Compound & Symmetry & System & Method & Remark & Computed VBM–CBM gap [eV] \\
\hline
Ti3Rh2Pd & P4/mmm & (110) surface, 8.2 Å film & HSE06 & - & 0.0 \\
Cd$_3$MgS$_3$Se & P3m1 & (11-20) surface, 6.2 Å film & HSE06 & - & 3.0 \\
lapieite (NiCuSbS$_3$) & - & (010) surface, 3.7 Å film & LDA & doubtful: the gap is so narrow that the bands may be crossed or inverted & 0.1 \\
intermetallic Y$_2$CoAl & P4/mmm & (110) surface, 4.8 Å film & HSE06 & - & 0.0 \\